Relaxed structures from a DFT study of Ni on In's site at the perfect screw dislocation in InP (F-43m)

They can include metastable forms and reference structures, such as a clean host or a free molecule. Learned potentials proposed many of the starting structures, and made any amorphous part.

The defect in the dipole's cell (In287NiP288, charge -1), relaxed in r2SCAN:
576
Lattice="22.1075 -20.4519 2.0873 21.4886 20.4519 -2.0897 0 0 16.707" pbc="T T T"
In 31.322 10.633 -1.027
P 14.396 9.728 -0.785
P 28.897 9.838 -0.803
In 14.391 7.172 -0.695
P 26.492 6.431 -0.6
P 21.649 9.805 -0.567
In 16.804 10.596 -0.63
In 24.061 10.674 -0.613
P 16.801 13.152 -0.597
In 26.464 14.1 -0.641
P 19.252 6.377 -0.535
In 21.661 7.248 -0.516
P 24.052 13.233 -0.542
In 19.206 14.025 -0.509
In 19.282 3.824 -0.371
P 19.184 16.578 -0.346
In 21.582 17.461 -0.327
In 17.1 0.407 -0.036
In 42.363 0.417 0.028
In 24.196 0.456 -0.004
P 21.497 20.007 -0.027
In 6.024 0.496 0.107
P 26.761 -3.78 0.43
In 14.697 -3.075 0.416
P 5.92 3.036 0.417
In 37.427 3.746 0.425
In 29.193 -2.939 0.564
P 35.031 2.834 0.591
P 12.346 -4.05 0.739
In 8.327 3.853 0.681
In 12.284 -6.569 0.818
P 8.33 6.42 0.787
P 31.623 -7.202 0.878
In 32.559 7.203 0.924
P 10.748 9.786 1.026
P 32.551 9.772 1.021
In 10.747 7.222 1.137
P 9.837 -7.257 1.18
P 30.128 6.446 1.234
In 34.01 -6.321 1.252
In 13.168 10.61 1.256
In 27.698 10.683 1.323
P 33.933 -3.727 1.383
P 13.231 2.891 1.385
In 30.119 3.897 1.401
P 15.615 6.341 1.428
P 27.697 13.25 1.411
P 11.151 -0.617 1.524
In 18.026 7.204 1.537
In 25.285 7.277 1.499
P 18.019 9.762 1.473
P 25.279 9.837 1.463
In 20.427 10.633 1.524
In 15.574 14.018 1.472
P 4.946 -3.791 1.64
In 36.388 -3.016 1.643
In 7.343 -2.881 1.562
In 15.628 3.781 1.592
P 22.874 6.405 1.578
P 20.416 13.189 1.577
In 22.823 14.061 1.566
P 20.495 2.965 1.746
P 27.717 3.019 1.657
In 22.898 3.848 1.742
P 22.791 16.615 1.742
P 36.207 -0.478 2.012
In 13.459 0.382 2.009
P 18.199 -0.467 2.12
P 25.426 -0.398 2.096
In 20.592 0.42 2.073
In 38.649 0.384 2.102
In 2.385 0.454 2.08
P 7.24 -0.358 2.172
In 27.849 0.493 2.167
P 20.809 -17.486 2.402
In 23.208 -16.6 2.412
P 23.108 -3.83 2.401
In 18.28 -3.017 2.392
P 15.881 -3.897 2.53
In 25.511 -2.934 2.474
P 38.641 2.926 2.497
In 4.72 3.879 2.522
P 23.184 -14.044 2.564
In 18.327 -13.262 2.603
In 25.59 -13.171 2.646
In 20.734 -9.823 2.616
P 20.728 -7.264 2.563
In 23.136 -6.384 2.577
P 15.919 -14.14 2.703
P 18.327 -10.701 2.667
P 25.59 -10.611 2.676
P 28.004 -7.169 2.733
In 15.89 -6.453 2.667
In 11.036 -3.025 2.699
In 27.997 -9.726 2.82
P 30.443 -3.723 2.752
P 9.555 3.126 2.841
In 33.711 3.686 2.807
In 13.482 -9.868 2.884
P 13.486 -7.311 2.921
In 30.42 -6.288 2.922
P 33.776 6.284 2.941
In 9.486 0.589 3.09
P 31.393 2.691 3.199
In 31.329 10.645 3.15
P 35.275 -7.286 3.305
In 8.627 -6.342 3.315
P 11.983 6.351 3.277
In 11.989 3.779 3.398
In 28.931 7.242 3.381
P 14.379 9.771 3.388
P 28.912 9.813 3.382
P 8.662 -3.766 3.514
In 14.392 7.207 3.481
In 16.795 10.613 3.543
In 26.46 14.088 3.528
In 32.772 -2.768 3.57
P 19.242 6.356 3.642
P 26.499 6.433 3.575
P 21.645 9.793 3.609
In 24.055 10.663 3.565
P 16.786 13.17 3.572
P 24.049 13.222 3.632
P 37.665 -3.882 3.696
P 16.852 2.919 3.728
In 26.51 3.876 3.742
In 21.651 7.234 3.66
In 19.194 14.037 3.668
In 3.704 -2.954 3.775
In 40.064 -3.013 3.834
P 24.107 2.997 3.844
In 19.263 3.799 3.807
P 19.165 16.592 3.829
In 21.566 17.472 3.853
P 39.991 -0.465 4.106
In 16.895 0.381 4.145
In 24.197 0.447 4.144
Ni 31.036 0.796 4.087
P 3.539 -0.419 4.159
P 21.811 -0.444 4.168
P 29.174 -0.28 4.212
In 42.382 0.42 4.157
In 5.91 0.455 4.247
P 21.466 20.019 4.155
P 14.455 -0.49 4.255
In 35.1 0.364 4.271
P 24.429 -17.451 4.479
In 19.561 -16.654 4.511
P 19.493 -3.876 4.488
In 21.893 -2.99 4.469
In 19.514 -6.43 4.648
P 26.741 -3.781 4.601
In 14.63 -3.038 4.591
P 5.947 3.018 4.594
In 37.405 3.777 4.639
P 19.55 -14.094 4.675
P 26.805 -14.018 4.74
In 21.956 -13.214 4.658
P 21.953 -10.655 4.707
P 17.111 -7.309 4.739
P 24.357 -7.22 4.684
In 29.125 -2.798 4.707
In 14.69 -13.309 4.832
In 17.109 -9.867 4.769
In 24.363 -9.778 4.75
In 26.768 -6.332 4.786
P 32.69 -0.354 4.753
P 35.019 2.903 4.835
In 29.211 -13.161 4.929
P 14.708 -10.747 4.923
P 29.21 -10.606 4.924
P 12.191 -3.786 4.889
In 8.328 3.967 4.902
P 31.632 -7.231 5.046
In 12.226 -6.383 4.988
P 8.317 6.5 4.977
In 32.519 7.153 5.064
In 31.63 -9.787 5.159
P 32.537 9.734 5.188
P 10.75 9.799 5.204
In 10.754 7.238 5.311
P 9.83 -7.233 5.361
In 34.069 -6.495 5.392
P 34.123 -3.977 5.449
In 30.198 3.563 5.356
P 30.143 6.231 5.377
In 13.167 10.617 5.466
In 27.688 10.678 5.485
P 13.213 2.827 5.595
P 15.606 6.318 5.596
P 18.014 9.757 5.639
P 25.273 9.826 5.64
P 27.678 13.238 5.588
In 7.365 -2.928 5.713
In 18.017 7.196 5.709
In 25.281 7.264 5.669
In 20.425 10.632 5.695
P 20.419 13.191 5.745
In 15.575 14 5.666
In 22.828 14.067 5.737
P 4.953 -3.808 5.81
In 36.479 -3.054 5.816
P 27.717 3.01 5.821
In 15.613 3.752 5.776
P 22.87 6.4 5.754
P 20.493 2.963 5.921
In 22.896 3.843 5.914
P 22.804 16.624 5.907
In 9.462 0.551 6.042
In 27.754 0.458 6.143
P 18.196 -0.482 6.215
P 36.546 -0.52 6.167
In 20.584 0.415 6.209
P 7.123 -0.42 6.298
P 25.362 -0.415 6.278
In 38.875 0.401 6.259
In 2.371 0.454 6.29
In 13.354 0.343 6.44
In 18.263 -3.027 6.549
P 20.804 -17.488 6.568
In 23.203 -16.606 6.579
P 23.1 -3.836 6.59
In 25.504 -2.948 6.644
P 23.183 -14.05 6.737
P 20.725 -7.264 6.747
P 15.866 -3.917 6.661
P 38.685 2.93 6.664
In 4.716 3.877 6.672
In 18.329 -13.251 6.782
In 25.589 -13.174 6.823
P 25.583 -10.619 6.85
In 20.735 -9.82 6.796
In 15.88 -6.474 6.825
In 23.133 -6.388 6.755
P 15.925 -14.115 6.898
P 18.327 -10.692 6.851
P 27.99 -7.201 6.901
P 30.417 -3.795 6.868
In 13.465 -9.891 7.015
In 27.995 -9.757 6.991
P 13.469 -7.327 7.015
P 32.979 -0.625 7.024
P 9.543 2.987 6.97
In 33.734 3.755 7.007
In 30.405 -6.342 7.083
In 11.039 -3.134 7.13
P 33.76 6.331 7.123
In 31.316 10.618 7.312
P 11.968 6.343 7.448
In 28.928 7.21 7.449
P 35.267 -7.279 7.545
In 8.604 -6.365 7.503
In 32.849 -3.127 7.461
In 11.941 3.777 7.548
P 28.904 9.784 7.525
P 11.149 -0.617 7.613
P 31.337 2.956 7.573
P 14.394 9.729 7.559
P 8.611 -3.804 7.727
P 26.5 6.417 7.744
In 14.39 7.172 7.654
In 16.803 10.593 7.721
In 24.058 10.674 7.736
In 26.461 14.101 7.705
P 19.249 6.376 7.818
In 21.659 7.246 7.834
P 21.646 9.805 7.786
P 16.802 13.149 7.751
P 24.048 13.234 7.81
In 19.205 14.024 7.844
P 37.673 -3.902 7.914
In 3.719 -2.94 7.941
P 16.882 2.934 7.909
In 26.523 3.858 7.903
In 40.066 -3.019 8.031
P 24.109 3 8.021
In 19.28 3.823 7.982
P 19.188 16.578 8.005
In 21.585 17.462 8.026
In 35.148 0.324 8.163
P 3.624 -0.4 8.334
P 28.901 -0.417 8.319
In 17.1 0.405 8.315
In 24.151 0.454 8.322
P 21.502 20.008 8.323
P 14.769 -0.536 8.405
P 40.002 -0.475 8.353
P 21.757 -0.437 8.35
In 42.38 0.42 8.37
In 6.024 0.496 8.459
In 31.26 0.527 8.503
In 21.871 -2.984 8.642
P 24.422 -17.448 8.654
In 19.588 -16.634 8.688
P 19.468 -3.867 8.662
P 19.564 -14.081 8.85
In 21.968 -13.209 8.832
In 19.5 -6.424 8.824
P 26.748 -3.801 8.776
In 14.695 -3.079 8.768
P 5.921 3.036 8.769
In 37.409 3.746 8.789
P 26.807 -14.017 8.917
P 21.959 -10.653 8.882
In 17.098 -9.856 8.948
In 24.367 -9.78 8.928
P 17.092 -7.295 8.919
P 24.358 -7.225 8.86
In 29.166 -2.916 8.873
In 14.682 -13.271 9.009
In 26.769 -6.351 8.959
P 35.015 2.826 8.972
In 8.328 3.851 9.034
In 29.208 -13.143 9.139
P 14.683 -10.703 9.102
P 29.214 -10.589 9.114
P 12.344 -4.056 9.091
P 8.33 6.417 9.141
P 31.632 -7.216 9.227
In 12.28 -6.577 9.168
In 31.64 -9.781 9.344
In 32.553 7.22 9.254
P 10.749 9.778 9.382
P 32.549 9.786 9.373
P 9.834 -7.269 9.529
In 10.747 7.214 9.492
In 34.034 -6.379 9.596
In 30.131 3.949 9.626
P 30.115 6.484 9.573
In 13.174 10.587 9.613
In 27.701 10.676 9.639
P 34.008 -3.794 9.694
P 13.23 2.89 9.739
P 27.698 13.246 9.75
P 15.614 6.342 9.781
In 25.289 7.275 9.831
P 18.017 9.762 9.826
P 25.281 9.835 9.809
In 15.583 13.997 9.829
In 7.341 -2.882 9.914
P 11.151 -0.618 9.876
In 15.627 3.782 9.945
P 22.876 6.407 9.929
In 18.025 7.205 9.89
In 20.426 10.633 9.877
P 20.414 13.19 9.932
In 22.822 14.062 9.919
P 4.943 -3.79 9.992
In 36.442 -3.037 9.99
P 27.746 3.016 9.995
P 20.494 2.968 10.102
In 22.896 3.851 10.09
P 22.789 16.616 10.098
P 36.301 -0.49 10.322
P 25.345 -0.412 10.447
In 13.459 0.381 10.361
In 20.583 0.424 10.433
In 38.724 0.387 10.432
In 2.389 0.455 10.433
In 27.727 0.456 10.38
P 18.193 -0.466 10.477
P 7.238 -0.359 10.526
P 20.817 -17.484 10.747
In 18.278 -3.016 10.747
In 23.214 -16.597 10.762
P 23.098 -3.835 10.754
In 25.502 -2.949 10.81
P 38.668 2.926 10.836
P 23.185 -14.042 10.916
P 20.724 -7.266 10.916
In 23.132 -6.388 10.926
P 15.879 -3.895 10.884
In 4.723 3.879 10.875
In 18.327 -13.262 10.954
In 25.592 -13.172 10.999
P 18.325 -10.7 11.019
P 25.59 -10.612 11.029
In 20.733 -9.824 10.968
In 15.889 -6.451 11.02
P 15.919 -14.138 11.055
P 28.003 -7.176 11.083
P 30.458 -3.752 11.08
In 11.036 -3.026 11.05
In 33.788 3.775 11.144
In 13.482 -9.863 11.234
In 27.998 -9.734 11.173
P 9.554 3.124 11.195
P 13.485 -7.306 11.274
In 30.425 -6.323 11.271
P 33.786 6.344 11.291
In 9.485 0.587 11.443
In 31.298 0.581 11.425
In 31.332 10.666 11.497
P 11.983 6.348 11.633
P 35.286 -7.312 11.667
In 8.626 -6.343 11.66
P 31.354 3.123 11.7
In 28.898 7.308 11.691
P 28.905 9.862 11.723
In 11.989 3.777 11.752
In 14.393 7.202 11.839
P 14.379 9.766 11.752
P 8.662 -3.766 11.864
In 32.845 -3.035 11.864
P 26.495 6.442 11.922
In 16.796 10.608 11.901
In 24.059 10.664 11.912
P 16.786 13.166 11.936
In 26.464 14.084 11.873
P 19.243 6.36 11.995
In 21.653 7.237 12.01
P 21.647 9.795 11.961
P 24.052 13.222 11.984
In 19.195 14.035 12.027
P 37.684 -3.901 12.056
In 3.702 -2.954 12.129
P 16.852 2.922 12.082
In 26.517 3.884 12.056
In 40.081 -3.019 12.192
P 24.115 3.009 12.195
In 19.262 3.802 12.162
P 19.162 16.59 12.196
In 21.565 17.471 12.213
P 40.011 -0.469 12.464
P 3.536 -0.419 12.515
P 21.806 -0.44 12.531
P 29.068 -0.332 12.479
In 16.894 0.385 12.503
In 35.305 0.383 12.543
In 42.4 0.42 12.515
In 24.182 0.464 12.512
P 21.462 20.018 12.521
P 14.455 -0.487 12.61
In 5.908 0.454 12.602
P 24.433 -17.45 12.831
P 19.497 -3.871 12.843
In 21.897 -2.987 12.824
In 19.584 -16.646 12.858
P 26.744 -3.777 12.947
In 14.632 -3.033 12.945
P 5.945 3.018 12.949
P 19.557 -14.088 13.026
In 21.963 -13.208 13.011
P 24.36 -7.214 13.035
In 19.519 -6.425 13.002
In 29.143 -2.863 13.033
P 32.995 -0.617 12.982
In 37.457 3.783 12.975
P 26.804 -14.018 13.094
P 21.957 -10.649 13.059
In 17.119 -9.858 13.122
In 24.367 -9.773 13.103
P 17.115 -7.301 13.093
In 26.771 -6.336 13.137
P 35.061 2.893 13.142
In 14.714 -13.283 13.179
P 12.192 -3.778 13.242
In 29.211 -13.164 13.283
P 14.715 -10.727 13.277
P 29.208 -10.609 13.28
In 12.229 -6.373 13.34
In 8.327 3.966 13.257
P 8.317 6.499 13.332
P 31.633 -7.244 13.405
In 32.555 7.219 13.424
In 31.629 -9.802 13.516
P 32.549 9.784 13.543
P 10.749 9.798 13.564
P 9.832 -7.217 13.713
In 10.754 7.235 13.667
In 34.082 -6.562 13.768
P 34.138 -4.042 13.846
In 30.104 3.929 13.798
P 30.119 6.474 13.757
In 13.168 10.61 13.833
In 27.684 10.693 13.843
P 27.678 13.25 13.942
P 13.213 2.829 13.951
P 15.608 6.319 13.953
In 25.281 7.271 14.022
P 18.018 9.758 13.996
P 25.274 9.83 13.992
In 20.428 10.631 14.049
In 15.572 13.998 14.028
In 7.366 -2.929 14.064
In 15.613 3.753 14.132
P 22.871 6.406 14.107
In 18.019 7.197 14.064
P 20.423 13.19 14.101
In 22.832 14.066 14.09
P 4.955 -3.81 14.16
In 36.496 -3.085 14.169
P 27.721 3.055 14.17
P 20.497 2.967 14.274
In 22.898 3.851 14.268
P 22.807 16.622 14.262
In 9.461 0.551 14.396
P 36.574 -0.541 14.522
In 27.77 0.512 14.502
P 18.201 -0.476 14.573
P 25.398 -0.399 14.625
In 20.588 0.42 14.576
In 38.909 0.398 14.621
In 2.369 0.453 14.65
P 7.122 -0.42 14.652
In 13.353 0.345 14.795
P 20.817 -17.487 14.918
In 23.213 -16.603 14.932
P 23.118 -3.822 14.943
In 18.268 -3.021 14.905
P 15.872 -3.907 15.015
In 25.526 -2.941 15.004
P 38.705 2.927 15.01
In 4.715 3.878 15.027
P 23.186 -14.047 15.091
In 18.342 -13.245 15.135
In 20.742 -9.813 15.15
P 20.734 -7.255 15.1
In 23.143 -6.378 15.11
P 15.935 -14.111 15.246
In 25.592 -13.171 15.177
P 18.335 -10.686 15.204
P 25.584 -10.614 15.204
In 15.89 -6.462 15.179
P 30.399 -3.79 15.221
P 33.009 -0.631 15.226
In 27.995 -9.755 15.346
P 27.985 -7.197 15.256
P 9.543 2.987 15.325
In 33.821 3.787 15.313
In 13.482 -9.864 15.369
P 13.477 -7.305 15.369
In 30.402 -6.351 15.438
In 11.041 -3.13 15.484
P 33.776 6.352 15.469
In 32.826 -3.149 15.816
P 11.969 6.344 15.804
P 35.263 -7.285 15.933
In 8.606 -6.358 15.858
P 31.358 3.161 15.876
In 11.94 3.778 15.903
In 28.899 7.283 15.888
P 11.149 -0.614 15.969
P 8.613 -3.798 16.081
In 31.036 0.705 16.05
P 37.655 -3.902 16.29
In 3.722 -2.943 16.295
P 16.884 2.935 16.263
In 26.511 3.876 16.277
In 40.052 -3.019 16.394
P 24.108 3 16.372
In 35.21 0.374 16.496
P 39.978 -0.476 16.738
P 3.625 -0.403 16.69
P 21.79 -0.43 16.702
P 28.92 -0.402 16.706
P 14.769 -0.533 16.759
P 24.421 -17.448 17.012
In 19.606 -16.631 17.037
P 19.479 -3.861 17.015
In 21.883 -2.977 16.999
P 19.567 -14.079 17.205
In 21.972 -13.205 17.187
P 21.963 -10.648 17.237
P 24.365 -7.215 17.215
In 19.508 -6.418 17.179
P 26.807 -14.016 17.272
In 17.107 -9.849 17.302
In 24.371 -9.772 17.284
P 17.099 -7.289 17.272
In 26.775 -6.337 17.32
In 14.703 -13.258 17.362
In 29.208 -13.139 17.493
P 14.691 -10.693 17.454
P 29.214 -10.585 17.468
In 31.639 -9.769 17.698
